Computed values

crystal, space group, case, theory, remark, enthalpy of formation [eV atom⁻¹]
C20H14N2O2, "P-1, triclinic", -, DFT (LDA), doubtful: it includes the strain energy of another functional's geometry, -0.13
NOF, "P212121, orthorhombic", -, PBEsol+D3(BJ), doubtful: it includes the strain energy of another functional's geometry, -0.54
CdHg3STe3, "Amm2, orthorhombic", -, DFT (r2SCAN), -, -0.25
ScHfBi, I4/mmm, -, DFT (r2SCAN), -, -0.47
Ti2MoSn, P42/mmc, -, hybrid DFT (HSE06), doubtful: it includes the strain energy of another functional's geometry, -0.18
ordered Ti0.75Zr0.25C, "Cmmm, orthorhombic", -, DFT (r2SCAN), -, -0.99
Mo2OsTe4, "P-1, triclinic", -, DFT-PBEsol, -, -0.24
Fe3Cu4, R3, -, hybrid DFT (HSE06), doubtful: it includes the strain energy of another functional's geometry, 0.15
Ti2Fe2In, "P4/mbm, tetragonal", -, PET-OMat-S (machine-learned potential), -, -0.13
CdTaNi2, P4/mmm, -, r2SCAN+rVV10, -, -0.12
CaYLi2Pb2, "P-3m1, trigonal", -, hybrid DFT (HSE06), -, -0.60
Pt3Cu2, "R-3m, rhombohedral", -, r2SCAN+SOC, doubtful: it includes the strain energy of another functional's geometry, -0.14
CuPdNi2Al2, "Amm2, orthorhombic", -, MACE-MPA-0 (machine-learned potential), -, -0.45
AlTeF, "P-1, triclinic", -, r2SCAN+D3(BJ), -, -1.83
ordered SnSe0.6Te0.4, "R-3m, rhombohedral", -, MS2, doubtful: it includes the strain energy of another functional's geometry, -0.34
Mn4C3O, R-3m, -, hybrid DFT (HSE06), -, -0.04
MoTlBr6, "Fm-3m, cubic", -, r2SCAN-L, doubtful: it includes the strain energy of another functional's geometry, -0.73
Ti2Nb2RuAl7, "Imm2, orthorhombic", -, DFT-PBEsol, -, -0.40
Ir4Co4Si3Ge, "Pm, monoclinic", -, DFT-PBEsol, -, -0.41
RbLiPtF6, "P312, trigonal", -, DFT (LDA), -, -2.32
Ni2Cu4In7Sn, "Pm, monoclinic", -, MACE-MPA-0 (machine-learned potential), -, 0.00
Ir3CuAl4, "I4/mmm, tetragonal", I4/mmm order with 50% unlike pairs, SevenNet-0 (machine-learned potential), -, -0.80
Cu2ZnZrSe4, "Ama2, orthorhombic", -, PET-OMat-S (machine-learned potential), -, -0.64
Sc4AuNi2Zn, "R-3m, rhombohedral", -, DFT (r2SCAN), -, -0.54
Ta5Mo3, P4/mmm, -, hybrid DFT (HSE06), -, -0.19
Na2FeRuS6, "R-3, rhombohedral", -, DFT-PBEsol, -, -0.31
PdPt5B2, "Immm, orthorhombic", -, DFT (LDA), doubtful: it includes the strain energy of another functional's geometry, -0.18
ScTaN2O, Fmmm, -, MACE-MPA-0 (machine-learned potential), -, -1.75
BaSrRhGe, R3m, -, r2SCAN-L, doubtful: it includes the strain energy of another functional's geometry, -0.54
MgCu2SnTe4, "I-42m, tetragonal", -, PET-OMat-S+D3(BJ) (machine-learned potential), -, -0.24
MoAg4, "I4/m, tetragonal", -, LAK, doubtful: it includes the strain energy of another functional's geometry, 0.50
Y3PtCd2, P-3m1, -, DFT (r2SCAN), -, -0.69